Calculated properties

When the reaction SiH2Cl2(g) + H* → SiHCl2* + H2(g) (exchange with a surface group; the two bonds swap partners) at a surface Ge atom on H-covered Ge(111) (surface cell area 1.25 nm²) is calculated with transition-state theory on HSE06-D3(BJ)//r2SCAN+rVV10 (remark: not checked against measurements), the log10 of the rate of crossing the barrier in s⁻¹ (from the gas at 1 Torr, per free site, 300 °C) is -14.5, the log10 of the rate of crossing the barrier in s⁻¹ (from the gas at 1 Torr, per free site, 400 °C) is -12.0, the log10 of the rate of crossing the barrier in s⁻¹ (from the gas at 1 Torr, per free site, 500 °C) is -10.2, the log10 of the rate constant of crossing the barrier in s⁻¹ (from the adsorbed state, 300 °C) is -6.3, the log10 of the rate constant of crossing the barrier in s⁻¹ (from the adsorbed state, 400 °C) is -3.5 and the log10 of the rate constant of crossing the barrier in s⁻¹ (from the adsorbed state, 500 °C) is -1.5. When the etch step (*N)2(*NH)GeF + HCl(g) → (*N)2GeClF···*NH2 (HCl adding across the Ge-N back bond (to *NH); Ge in place of the reacting Si atom) on β-Si3N4(0001) with NH2 and NH coverages of 6.0 and 6.0 nm⁻² (1.50 nm² supercell) is calculated with transition-state theory on RPBE//r2SCAN+rVV10 (remark: r2SCAN+rVV10 missed its lab check on barriers; a higher saddle may lie on the way), the log10 of the rate of crossing the barrier in s⁻¹ (from the gas at 1 Torr, per free site, 250 °C) is -4.9 and the log10 of the rate of crossing the barrier in s⁻¹ (from the gas at 1 Torr, per free site, 600 °C) is -1.9. We ran transition-state theory on HSE06-D3(BJ)//r2SCAN+rVV10 with a ωB97M-V cluster correction on the reaction AsH3(g) → AsH2* + H* (dissociative adsorption) at the two atoms of one dimer (bare Si and bare Si) on otherwise H-terminated Si(001)-(2×1) (surface cell area 2.36 nm²) (remark: r2SCAN+rVV10 missed its lab check on barriers) and found that its log10 of the rate of crossing the barrier in s⁻¹ (from the gas at 1 Torr, per free site, 400 °C) is 3.3, its log10 of the rate of crossing the barrier in s⁻¹ (from the gas at 1 Torr, per free site, 600 °C) is 3.2, its log10 of the rate of crossing the barrier in s⁻¹ (from the gas at 1 Torr, per free site, 800 °C) is 3.1, its log10 of the rate of crossing the barrier in s⁻¹ (from the gas at 1 Torr, per free site, 1000 °C) is 3.1, its log10 of the rate constant of crossing the barrier in s⁻¹ (from the adsorbed state, 400 °C) is 7.6 and its log10 of the rate constant of crossing the barrier in s⁻¹ (from the adsorbed state, 600 °C) is 8.8. We ran transition-state theory on rev-vdW-DF2//r2SCAN+rVV10 on the etch step (*O)SiF3 + HF(g) → *OH + SiF4(g) (HF breaking the last Si-O back bond; once the site has reacted with 2 HF) on amorphous SiO2 with 4.1 OH per nm² (at a site where one Si atom starts bonded to F at 1.57, F at 1.57, F at 1.57, O at 1.59 Å, 1.45 nm² cell) (remark: r2SCAN+rVV10 missed its lab check on barriers; one patch of a glass that a learned potential made; one site of one small amorphous model; the surface is metastable, as it has a lower form) and found that its log10 of the rate of crossing the barrier in s⁻¹ (from the gas at 1 Torr, per free site, 250 °C) is -4.1, its log10 of the rate of crossing the barrier in s⁻¹ (from the gas at 1 Torr, per free site, 600 °C) is -1.6, its log10 of the rate constant of crossing the barrier in s⁻¹ (from the adsorbed state, 25 °C) is -10.4, its log10 of the rate constant of crossing the barrier in s⁻¹ (from the adsorbed state, 250 °C) is -0.7 and its log10 of the rate constant of crossing the barrier in s⁻¹ (from the adsorbed state, 600 °C) is 4.5. We ran transition-state theory on r2SCAN+rVV10 on the reaction Si2H6(g) + H* → SiH3* + SiH4(g) (exchange with a surface group; the molecule's Si atom gives one of its own H atoms to the leaving group, and takes the surface's) at a surface Si atom on hydrogen-covered silicon (001)-2×1 surface with a single subsurface germanium atom immediately under the reacting site (surface cell area 2.36 nm²) (remark: not checked against measurements) and found that its log10 of the rate of crossing the barrier in s⁻¹ (from the gas at 1 Torr, per free site, 400 °C) is -9.4, its log10 of the rate of crossing the barrier in s⁻¹ (from the gas at 1 Torr, per free site, 600 °C) is -6.6, its log10 of the rate of crossing the barrier in s⁻¹ (from the gas at 1 Torr, per free site, 800 °C) is -4.9, its log10 of the rate of crossing the barrier in s⁻¹ (from the gas at 1 Torr, per free site, 1000 °C) is -3.6, its log10 of the rate constant of crossing the barrier in s⁻¹ (from the adsorbed state, 400 °C) is -1.1 and its log10 of the rate constant of crossing the barrier in s⁻¹ (from the adsorbed state, 600 °C) is 2.1. We ran transition-state theory on RPBE//r2SCAN+rVV10 on the ligand transfer F* + Si(CH3)4 → CH3* + SiF(CH3)3, which hands CH3 to a top Zr atom (originally bonded to 5 F and 3 O) on m-ZrO2(-111) fluorinated to 18.0 F per nm² (surface unit cell of 1.33 nm²) (remark: r2SCAN+rVV10 missed its lab check on barriers; a higher saddle may lie on the way; a lower path may exist; other bonds change too; the products lie above the transition state; the starting site has a lower form; the surface is metastable, as it has a lower form) and found that its log10 of the rate of crossing the barrier in s⁻¹ (from the gas at 1 Torr, per free site, 150 °C) is -34.5, its log10 of the rate of crossing the barrier in s⁻¹ (from the gas at 1 Torr, per free site, 250 °C) is -27.8 and its log10 of the rate of crossing the barrier in s⁻¹ (from the gas at 1 Torr, per free site, 350 °C) is -23.3. When the reaction H2 → H* + H* (dissociative adsorption) on Mo(110)-(2×1)-O surface (0.5 ML, threefold hollow sites) (surface cell area 1.12 nm²) is calculated with transition-state theory on rev-vdW-DF2//r2SCAN+rVV10 (remark: r2SCAN+rVV10 missed its lab check on barriers), the log10 of the rate of crossing the barrier in s⁻¹ (from the gas at 1 Torr, per free site, 100 °C) is 3.8, the log10 of the rate of crossing the barrier in s⁻¹ (from the gas at 1 Torr, per free site, 200 °C) is 3.8, the log10 of the rate of crossing the barrier in s⁻¹ (from the gas at 1 Torr, per free site, 300 °C) is 3.8 and the log10 of the rate of crossing the barrier in s⁻¹ (from the gas at 1 Torr, per free site, 400 °C) is 3.8. We ran transition-state theory on rev-vdW-DF2//r2SCAN+rVV10 on the reaction Si2H6(g) → SiH3* + SiH3* (dissociative adsorption) at the two atoms of one dimer (bare Si and bare Si) on otherwise H-covered Si0.75Ge0.25(001)-2×1 (2.41 nm² cell) (remark: r2SCAN+rVV10 missed its lab check on barriers; one random arrangement of the alloy) and found that its log10 of the rate of crossing the barrier in s⁻¹ (from the gas at 1 Torr, per free site, 400 °C) is 1.1, its log10 of the rate of crossing the barrier in s⁻¹ (from the gas at 1 Torr, per free site, 600 °C) is 1.2, its log10 of the rate of crossing the barrier in s⁻¹ (from the gas at 1 Torr, per free site, 800 °C) is 1.4, its log10 of the rate of crossing the barrier in s⁻¹ (from the gas at 1 Torr, per free site, 1000 °C) is 1.5, its log10 of the rate constant of crossing the barrier in s⁻¹ (from the adsorbed state, 400 °C) is 9.2 and its log10 of the rate constant of crossing the barrier in s⁻¹ (from the adsorbed state, 600 °C) is 9.9. When the reaction H2(g) + CH3* → H* + CH4(g) (exchange with a surface group; the molecule's H atom bonds to the surface group's C atom, and the rest of the molecule stays on the surface) at a surface Ga atom at the trench's edge on β2(2×4) GaAs (001) slab with an otherwise bare surface (H on an adjacent As, 2.55 nm² surface cell) is calculated with transition-state theory on HSE06-D3(BJ)//r2SCAN+rVV10 (remark: not checked against measurements), the log10 of the rate of crossing the barrier in s⁻¹ (from the gas at 1 Torr, per free site, 400 °C) is -12.4, the log10 of the rate of crossing the barrier in s⁻¹ (from the gas at 1 Torr, per free site, 550 °C) is -9.4 and the log10 of the rate of crossing the barrier in s⁻¹ (from the gas at 1 Torr, per free site, 700 °C) is -7.4. We ran transition-state theory on RPBE//r2SCAN+rVV10 on the ligand transfer F* + BBr3 → Br* + BFBr2, which hands Br to a top Zn atom (originally bonded to 4 F and 1 O) on fluorine-passivated wurtzite ZnO(10-10) with 11.9 fluorine atoms per nm² (surface unit cell of 1.34 nm²) (remark: r2SCAN+rVV10 missed its lab check on barriers; a barrierless path may exist; a higher saddle may lie on the way; much of the barrier may be the way back from a partly reacted state; the barrier may be largely the molecule's release from another site; the surface is metastable, as it has a lower form) and found that its log10 of the rate of crossing the barrier in s⁻¹ (from the gas at 1 Torr, per free site, 150 °C) is -7.8, its log10 of the rate of crossing the barrier in s⁻¹ (from the gas at 1 Torr, per free site, 250 °C) is -6.1 and its log10 of the rate of crossing the barrier in s⁻¹ (from the gas at 1 Torr, per free site, 350 °C) is -4.9. When the reaction SiCl4(g) → SiCl3* + Cl* (dissociative adsorption) at two neighbouring top atoms (bare C and bare C) on otherwise hydrogen-covered 4H-SiC(000-1) (surface cell area 0.98 nm²) is calculated with transition-state theory on rev-vdW-DF2//r2SCAN+rVV10 (remark: r2SCAN+rVV10 missed its lab check on barriers; a spin crossing wasn't calculated), the log10 of the rate of crossing the barrier in s⁻¹ (from the gas at 1 Torr, per free site, 1100 °C) is 0.7, the log10 of the rate of crossing the barrier in s⁻¹ (from the gas at 1 Torr, per free site, 1350 °C) is 1.0, the log10 of the rate of crossing the barrier in s⁻¹ (from the gas at 1 Torr, per free site, 1600 °C) is 1.3 and the log10 of the rate constant of crossing the barrier in s⁻¹ (from the adsorbed state, 1100 °C) is 9.7. When the ligand transfer F* + SiCl2(CH3)2 → Cl* + SiFCl(CH3)2, which hands Cl to a top Hf atom (originally bonded to 6 F) on (100)-oriented HfF4 surface (surface unit cell of 1.52 nm²) is calculated with transition-state theory on r2SCAN+rVV10 (remark: this method missed its lab check on barriers), the log10 of the rate of crossing the barrier in s⁻¹ (from the gas at 1 Torr, per free site, 150 °C) is -1.7, the log10 of the rate of crossing the barrier in s⁻¹ (from the gas at 1 Torr, per free site, 250 °C) is -1.4, the log10 of the rate of crossing the barrier in s⁻¹ (from the gas at 1 Torr, per free site, 350 °C) is -1.2, the log10 of the rate constant of crossing the barrier in s⁻¹ (from the adsorbed state, 150 °C) is 0.0, the log10 of the rate constant of crossing the barrier in s⁻¹ (from the adsorbed state, 250 °C) is 2.3 and the log10 of the rate constant of crossing the barrier in s⁻¹ (from the adsorbed state, 350 °C) is 3.8. We ran transition-state theory on r2SCAN+rVV10 on the reaction N-AlCl2* + N2H4 → N-AlCl(NHNH2)* + HCl (co-reactant's ligand exchange; following N-H* + AlCl3 → N-AlCl2* + HCl; the grafted Al is bonded to one N and two NH2 of the surface) on AlN(10-10) surface with every top-layer Al capped by one NH2 and every top-layer N capped by one H (surface cell area 0.93 nm²) (remark: this method missed its lab check on barriers; a higher saddle may lie on the way; the products lie above the transition state) and found that its log10 of the rate of crossing the barrier in s⁻¹ (from the gas at 1 Torr, per free site, 100 °C) is -3.2, its log10 of the rate of crossing the barrier in s⁻¹ (from the gas at 1 Torr, per free site, 200 °C) is -2.4, its log10 of the rate of crossing the barrier in s⁻¹ (from the gas at 1 Torr, per free site, 300 °C) is -1.9, its log10 of the rate of crossing the barrier in s⁻¹ (from the gas at 1 Torr, per free site, 400 °C) is -1.5, its log10 of the rate constant of crossing the barrier in s⁻¹ (from the adsorbed state, 100 °C) is -0.4 and its log10 of the rate constant of crossing the barrier in s⁻¹ (from the adsorbed state, 200 °C) is 2.2.